DFT results

When WOCl4 adsorbed on pristine W(110) (1.13 nm² of surface per supercell) is calculated with transition-state theory on r2SCAN+rVV10 (remark: the adsorbed molecule has a nearly broken bond), the molecular desorption activation energy from the local Arrhenius slope at 250 °C is 5.18 eV, the log10 of the frequency factor for molecular desorption in s⁻¹ at 250 °C is 18.2, the log10 of the rate constant for non-dissociative desorption in s⁻¹ at 150 °C is -43.6, the log10 of the rate constant for non-dissociative desorption in s⁻¹ at 250 °C is -31.8, the log10 of the rate constant for non-dissociative desorption in s⁻¹ at 350 °C is -23.8 and the log10 of the rate constant for non-dissociative desorption in s⁻¹ at 450 °C is -18.0.

We ran transition-state theory on HSE06-D3(BJ)//r2SCAN+rVV10 on GeH4 adsorbed on amorphous Al2O3 with 7.2 OH/nm² (1.11 nm² of surface per supercell) (remark: not checked against measurements; includes a surface proton's move; one patch of a glass that a learned potential made; the slab has a lower form) and found that its molecular desorption activation energy from the local Arrhenius slope at 250 °C is 0.38 eV, its log10 of the rate constant for non-dissociative desorption in s⁻¹ at 150 °C is 9.9, its log10 of the rate constant for non-dissociative desorption in s⁻¹ at 250 °C is 10.8, its log10 of the rate constant for non-dissociative desorption in s⁻¹ at 350 °C is 11.4 and its log10 of the rate constant for non-dissociative desorption in s⁻¹ at 450 °C is 11.8.

When bis(ethylcyclopentadienyl)ruthenium adsorbed on a full inhibitor layer of benzenethiol (bound by PhSH → C6H5S* + ½ H2; 2.8 per nm²), less one molecule per cell, on bare TiN(100) (1.78 nm² cell) is calculated with transition-state theory on r2SCAN+rVV10 (remark: not checked against measurements; its electronic state is in doubt; with estimated vibrations), the molecular desorption activation energy from the local Arrhenius slope at 250 °C is 0.80 eV, the log10 of the frequency factor for molecular desorption in s⁻¹ at 250 °C is 18.2, the log10 of the rate constant for non-dissociative desorption in s⁻¹ at 150 °C is 8.7, the log10 of the rate constant for non-dissociative desorption in s⁻¹ at 250 °C is 10.5 and the log10 of the rate constant for non-dissociative desorption in s⁻¹ at 350 °C is 11.8.

We ran transition-state theory on r2SCAN+rVV10 on tetrakis(dimethylamido)hafnium adsorbed on a full inhibitor layer of aniline (bound by aniline + OH* → C6H6N* + H2O; 2.7 per nm²) on amorphous TiO2 with 4.1 OH/nm² (1.46 nm² of surface per supercell) (remark: not checked against measurements; one patch of a glass that a learned potential made; with estimated vibrations) and found that its molecular desorption activation energy from the local Arrhenius slope at 250 °C is 2.21 eV, its log10 of the frequency factor for molecular desorption in s⁻¹ at 250 °C is 23.6, its log10 of the rate constant for non-dissociative desorption in s⁻¹ at 150 °C is -2.8, its log10 of the rate constant for non-dissociative desorption in s⁻¹ at 250 °C is 2.3 and its log10 of the rate constant for non-dissociative desorption in s⁻¹ at 350 °C is 5.7.

We ran transition-state theory on HSE06-D3(BJ)//r2SCAN+rVV10 on dimethylbis(methylcyclopentadienyl)hafnium adsorbed on a full inhibitor layer of bis(dimethylamino)dimethylsilane (bound by SiMe2(NMe2)2 + H* → SiC4H12N* + C2H7N; 2.1 per nm²) on amorphous SiO2 with 4.1 OH/nm² (1.45 nm² of surface per supercell) (remark: not checked against measurements; one patch of a glass that a learned potential made; the slab has a lower form; with estimated vibrations) and found that its molecular desorption activation energy from the local Arrhenius slope at 250 °C is 0.85 eV, its log10 of the rate constant for non-dissociative desorption in s⁻¹ at 150 °C is 8.2, its log10 of the rate constant for non-dissociative desorption in s⁻¹ at 250 °C is 10.2 and its log10 of the rate constant for non-dissociative desorption in s⁻¹ at 350 °C is 11.5.

When H2O adsorbed on a full inhibitor layer of hexanethiol (bound by HexSH + OH* → C6H13S* + H2O; 4.2 per nm²) on amorphous HfO2 with 6.7 OH/nm² (1.19 nm² of surface per supercell) is calculated with transition-state theory on ωB97M-V//r2SCAN+rVV10 (remark: r2SCAN+rVV10 missed its lab check on layers' densities and losses; one patch of a glass that a learned potential made), the molecular desorption activation energy from the local Arrhenius slope at 250 °C is 0.66 eV, the log10 of the rate constant for non-dissociative desorption in s⁻¹ at 150 °C is 8.2, the log10 of the rate constant for non-dissociative desorption in s⁻¹ at 250 °C is 9.7, the log10 of the rate constant for non-dissociative desorption in s⁻¹ at 350 °C is 10.7 and the log10 of the rate constant for non-dissociative desorption in s⁻¹ at 450 °C is 11.4.

We ran transition-state theory on r2SCAN+rVV10 on tricarbonyl(trimethylenemethane)ruthenium adsorbed on a full inhibitor layer of butanethiol (bound by BuSH + OH* → C4H9S* + H2O; 3.0 per nm²), less one molecule per cell, on hydroxylated monoclinic ZrO2(-111) facet bearing 4.5 bridging OH groups per square nanometer (1.33 nm² of surface per supercell) (remark: not checked against measurements; with estimated vibrations) and found that its molecular desorption activation energy from the local Arrhenius slope at 250 °C is 0.92 eV, its log10 of the frequency factor for molecular desorption in s⁻¹ at 250 °C is 18.0, its log10 of the rate constant for non-dissociative desorption in s⁻¹ at 150 °C is 7.0, its log10 of the rate constant for non-dissociative desorption in s⁻¹ at 250 °C is 9.2 and its log10 of the rate constant for non-dissociative desorption in s⁻¹ at 350 °C is 10.6.

We ran transition-state theory on r2SCAN+rVV10 on SiH4 adsorbed on pristine Cu(111) (0.88 nm² of surface per supercell) and found that its molecular desorption activation energy from the local Arrhenius slope at 250 °C is 0.58 eV, its log10 of the frequency factor for molecular desorption in s⁻¹ at 250 °C is 15.6, its log10 of the rate constant for non-dissociative desorption in s⁻¹ at 150 °C is 8.6, its log10 of the rate constant for non-dissociative desorption in s⁻¹ at 250 °C is 10.0, its log10 of the rate constant for non-dissociative desorption in s⁻¹ at 350 °C is 10.9 and its log10 of the rate constant for non-dissociative desorption in s⁻¹ at 450 °C is 11.5.